Computed values

We ran r2SCAN+rVV10 on BaScBi2 (space group C2/m) and found that its plasma frequency is 2.80 eV, its rms Fermi velocity is 6.41 ×10⁵ m/s, its resistivity times mean free path is 49.9 ×10⁻¹⁶ Ω m², its lowest plasma frequency is 0.74 eV, its highest plasma frequency is 4.64 eV and its resistivity times mean free path along best axis is 21.2 ×10⁻¹⁶ Ω m².

We ran r²SCAN on YCu3Zn (space group I4mm) and found that its resistivity times mean free path along worst axis is 11.8 ×10⁻¹⁶ Ω m².

We ran r²SCAN on Pd5Au2Al (space group I4/mmm) and found that its shear modulus is 41.8 GPa, its Young's modulus is 116 GPa, its Poisson ratio is 0.39, its density is 12.9 g/cm³, its hydrostatic bulk modulus is 175 GPa and its universal anisotropy index is 2.3.

When TiAgAl2 (space group P4/mmm) is calculated with r²SCAN, the electrons per atom (filled shells, Ti 3d) is 3.1, the band centre from the Fermi level (filled shells, Ti 3d) is -1.44 eV, the electrons per atom (filled shells, Ag 4d) is 9.7, the band centre from the Fermi level (filled shells, Ag 4d) is -5.72 eV, the electrons per atom (filled shells, Al 3p) is 2.4 and the band centre from the Fermi level (filled shells, Al 3p) is -3.43 eV.